With GGA-PBEsol, we obtain for HgAg₂Cl₃I (P1) a volume of 30 Å³ per atom.
With PET-OMat-S (machine-learned potential), we obtain for AlGa₂AsSb₂ (Imm2) a volume of 28 Å³ per atom.
Calculations on SnPbCaSrO₆ (Pc) with r2SCAN meta-GGA yield a density of 6.744 g/cm³, a mean distance to the nearest neighbour of 2.147 Å, a lattice constant a of 5.697 Å, a lattice constant b of 5.849 Å, a lattice constant c of 9.916 Å and a β of the conventional cell of 125.0 °.
With SevenNet-l3i5 (machine-learned potential), we obtain for Nb₂AlLuO₈ (Cm) a volume of 14 Å³ per atom.